DFT results

According to DFT-PBEsol, ordered Sr0.5Ca0.5RuO3 (I-42m, No. 121) (+3% biaxial strain in the (001) plane) has a lattice constant a of 5.588 Å, a lattice constant c of 7.548 Å, a density of 6.001 g/cm³, a mean distance to the nearest neighbour of 2.051 Å, a shortest distance from Ru to its first shell of neighbours of 1.887 Å and a longest distance from Ru to its first shell of neighbours of 2.031 Å.
According to DFT-PBEsol, ordered LuGa0.5Al0.5O3 (R3, No. 146) (remark: without LO-TO splitting) has a top optical phonon of 690 cm-1.
At the DFT-PBEsol level, cubic CsSnBr3 (Pm-3m, No. 221) (+2% uniaxial strain along [110], other dimensions held) shows a calculated band gap of 0.6 eV.
At the DFT-r2SCAN level, Hf3Sn3N8 (P-6, No. 174) (at 10 GPa) shows a calculated band gap of 1.4 eV.